DFT results

The (102) face of Y4BiO4Te (P4/mmm) was studied in r²SCAN, where its workfunction equals 3.80 eV.
SrRu2As2 (I4/mmm) was studied in Meep, on r2SCAN, where its wire grid polarizer contrast ratio at 365 nm equals 15.8 dB and its wire-grid polarizer transmittance at 365 nm equals 64 %.
Within r²SCAN, BaPdF6 (R-3m) is found to have a shear modulus of 25 GPa and a modulus of elasticity in tension of 65 GPa.
La2Ti2SiO9 (C2/m) was studied in an independent-particle absorption spectrum (r2SCAN, shifted to HSE06's gap), where its calculated absorption onset relative to the band gap equals 0.25 eV, its optical anisotropy Δn (589 nm) equals 0.109 and its index of refraction n for 589 nm light equals 2.11.